At the PBEsol on r2SCAN+rVV10 geometries level, a wurtzite Al0.67Sc0.33N(0001) thin-film capacitor with its top and bottom Pt(111) electrodes shorted together (8 cation planes thick, ordered alloy with zigzag chains of the rarer cation, fcc Pt strained to fit the film, abrupt single-domain model, with Ga in place of all the outermost cations at its top interface, at the top electrode) (remark: the same calculation in r2SCAN+rVV10 missed its lab check; includes any change in the interface's bonding) shows an electron barrier change ΔΦ_n upon polarization switching (away from the electrode minus toward it) of -0.59 eV.
According to RPBE on r2SCAN+rVV10 geometries, the short-circuited Cr(110)/Pca2_1-Hf0.5Zr0.5O2(001)/Cr(110) heterostructure (single-domain cation-ordered film of 8 cation layers, sharp interfaces, bcc Cr electrodes strained to the film lattice, P relative to cubic fluorite) (remark: the same calculation in r2SCAN+rVV10 missed its lab check; the electrode is strained by up to 5.4%; includes any change in the interface's bonding) has an electron barrier change ΔΦ_n upon polarization switching (away from the electrode minus toward it) of -0.30 eV.
According to r2SCAN+rVV10, a shorted capacitor of polar (Pca21) Hf0.5Zr0.5O2 (001) between Ti-ended TiN(111) electrodes (8 cation planes thick, ordered alloy, rock-salt TiN strained to fit the film, abrupt single-domain model, polarization counted from cubic fluorite, with 1/2 N added for each outermost cation at its top interface, at the top electrode) (remark: this method missed its lab check; a band edge is near the Fermi level in r2SCAN+rVV10, so carriers may spill into the film; electrons in the film probably pin an interface's barrier; includes any change in the interface's bonding) has an electron barrier change ΔΦ_n upon polarization switching (away from the electrode minus toward it) of 0.94 eV.
According to TASK on r2SCAN+rVV10 geometries, a shorted capacitor of wurtzite Al0.67Sc0.33N (0001) on Pt(111) and under Nb-ended NbN(111) (8 cation planes thick, ordered alloy with zigzag chains of the rarer cation, fcc Pt and rock-salt NbN strained to fit the film, abrupt single-domain model, at the top electrode) (remark: the same calculation in r2SCAN+rVV10 missed its lab check; the top electrode is strained by up to 5.0%; a band edge is near the Fermi level in r2SCAN+rVV10, so carriers may spill into the film; includes any change in the interface's bonding) has an electron barrier change ΔΦ_n upon polarization switching (away from the electrode minus toward it) of 1.02 eV.
According to spin-polarized r2SCAN+rVV10 on geometries relaxed without spin, a shorted capacitor of wurtzite Al0.67Sc0.33N (0001) on Pt(111) and under Hf-ended HfN(111) (8 cation planes thick, ordered alloy with zigzag chains of the rarer cation, fcc Pt and rock-salt HfN strained to fit the film, abrupt single-domain model, at the top electrode) (remark: the same calculation in r2SCAN+rVV10 missed its lab check; includes any change in the interface's bonding) has an electron barrier change ΔΦ_n upon polarization switching (away from the electrode minus toward it) of 0.56 eV.
According to PBEsol on r2SCAN+rVV10 geometries, a short-circuited Ru(0001)/wurtzite AlN(0001)/Ru(0001) capacitor (8 cation planes thick, hcp Ru strained to fit the film, abrupt single-domain model, with 1/3 N added for each outermost cation at its top interface, at the top electrode) (remark: the same calculation in r2SCAN+rVV10 missed its lab check; includes any change in the interface's bonding) has an electron barrier change ΔΦ_n upon polarization switching (away from the electrode minus toward it) of -0.48 eV.
According to PBEsol with a finer k-mesh on r2SCAN+rVV10 geometries, the short-circuited Ru(0001)/Pca2_1-HfO2(111)/Ru(0001) heterostructure (6 cation planes thick, hcp Ru strained to fit the film, abrupt single-domain model, polarization counted from cubic fluorite, with 1 O added for each outermost cation at its top interface, at the bottom electrode) (remark: the same calculation in r2SCAN+rVV10 missed its lab check; includes any change in the interface's bonding) has an electron barrier change ΔΦ_n upon polarization switching (away from the electrode minus toward it) of -0.13 eV.
According to PBEsol with a finer k-mesh on r2SCAN+rVV10 geometries, a wurtzite AlN(0001) thin-film capacitor with its top and bottom Pt(111) electrodes shorted together (8 cation planes thick, fcc Pt strained to fit the film, abrupt single-domain model, with 1 N removed and 1 O added for each outermost cation at its top interface, at the top electrode) (remark: the same calculation in r2SCAN+rVV10 missed its lab check; an electrode reconstructed; includes any change in the interface's bonding) has an electron barrier change ΔΦ_n upon polarization switching (away from the electrode minus toward it) of 1.92 eV.
According to LDA on r2SCAN+rVV10 geometries, a short-circuited Ir(111)/Hf0.5Zr0.5O2(111)/Ir(111) capacitor with the film in the ferroelectric Pca2_1 phase (6 cation planes thick, ordered alloy, fcc Ir strained to fit the film, abrupt single-domain model, polarization counted from cubic fluorite, with 1/2 H added for each outermost cation at its top interface, at the top electrode) (remark: the same calculation in r2SCAN+rVV10 missed its lab check; includes any change in the interface's bonding) has an electron barrier change ΔΦ_n upon polarization switching (away from the electrode minus toward it) of 0.15 eV.
At the spin-polarized r2SCAN+rVV10 on geometries relaxed without spin level, a shorted FeCAP made of (001)-oriented Pca21 HfO2 and (111)-oriented, titanium-terminated TiN electrodes (8 cation planes thick, rock-salt TiN strained to fit the film, abrupt single-domain model, polarization counted from cubic fluorite, with 1 O removed for each outermost cation at its top interface, at the bottom electrode) (remark: the same calculation in r2SCAN+rVV10 missed its lab check; electrons in the film probably pin an interface's barrier; includes any change in the interface's bonding) shows an electron barrier change ΔΦ_n upon polarization switching (away from the electrode minus toward it) of -0.32 eV.
According to PBEsol with a finer k-mesh on r2SCAN+rVV10 geometries, a shorted capacitor of wurtzite Al0.86Sc0.14N (0001) between Ni(111) electrodes (8 cation planes thick, ordered alloy with zigzag chains of the rarer cation, fcc Ni strained to fit the film, abrupt single-domain model) (remark: the same calculation in r2SCAN+rVV10 missed its lab check; includes any change in the interface's bonding) has an electron barrier change ΔΦ_n upon polarization switching (away from the electrode minus toward it) of -0.25 eV.
According to PBEsol on r2SCAN+rVV10 geometries, a wurtzite Al0.86B0.14N(0001) capacitor with N-terminated MoN(0001) electrodes under short-circuit boundary conditions (single-domain ordered alloy film of 8 cation planes, less abundant cation in zigzag chains, atomically sharp contacts to NiAs-type MoN strained to the film) (remark: the same calculation in r2SCAN+rVV10 missed its lab check; the electrode is strained by up to 6.4%; an electrode reconstructed; sensitive to spin; includes any change in the interface's bonding) has an electron barrier change ΔΦ_n upon polarization switching (away from the electrode minus toward it) of 1.36 eV.
According to RPBE on r2SCAN+rVV10 geometries, a shorted capacitor of (0001)-oriented wurtzite-type GaN with (001)-oriented, SrO-terminated SrNbO3 electrodes (8 cation layers thick, cubic perovskite SrNbO3 strained to match the film, single domain with abrupt interfaces) (remark: the same calculation in r2SCAN+rVV10 missed its lab check; an electrode reconstructed; carriers spilled into the film in r2SCAN+rVV10, so barriers and fields reflect a pinned band edge, not the interface; includes any change in the interface's bonding) has an electron barrier change ΔΦ_n upon polarization switching (away from the electrode minus toward it) of 2.62 eV.
According to r2SCAN+rVV10, the short-circuited Nb(110)/Pca2_1-Hf0.5Zr0.5O2(001)/Nb(110) heterostructure (single-domain cation-ordered film of 8 cation layers, sharp interfaces, bcc Nb electrodes strained to the film lattice, P relative to cubic fluorite) (remark: this method missed its lab check; includes any change in the interface's bonding) has an electron barrier change ΔΦ_n upon polarization switching (away from the electrode minus toward it) of 0.06 eV and an effective screening length of the electrodes of 0.005 Å.
According to LDA on r2SCAN+rVV10 geometries, a shorted capacitor of polar (Pca21) Hf0.5Zr0.5O2 (001) between W(110) electrodes (8 cation planes thick, ordered alloy, bcc W strained to fit the film, abrupt single-domain model, polarization counted from cubic fluorite, with 1/2 O added and 1/2 H added for each outermost cation at its top interface, at the top electrode) (remark: the same calculation in r2SCAN+rVV10 missed its lab check; includes any change in the interface's bonding) has an electron barrier change ΔΦ_n upon polarization switching (away from the electrode minus toward it) of -0.11 eV.
At the PBEsol with a finer k-mesh on r2SCAN+rVV10 geometries level, tetragonal (P4mm) PbZr0.5Ti0.5O3(001) sandwiched between short-circuited Rh(001) electrodes (16 cation planes thick, ending in (Zr,Ti)O2 below and PbO above, ordered alloy, fcc Rh strained to fit the film, single domain, at the top electrode) (remark: the same calculation in r2SCAN+rVV10 missed its lab check; the electrode is strained by up to 6.0%; an interface reacted; includes any change in the interface's bonding) shows an electron barrier change ΔΦ_n upon polarization switching (away from the electrode minus toward it) of -0.04 eV.